RPBE run on interstitial B at the Σ3 (112)[1-10] symmetric tilt grain boundary in CsCl-type NiAl, one solute atom per 0.80 nm² (remark: not checked against measurements) finished: minimum segregation energy over all sites, referenced to an interstitial site in bulk NiAl (negative = attractive) = -1.60 eV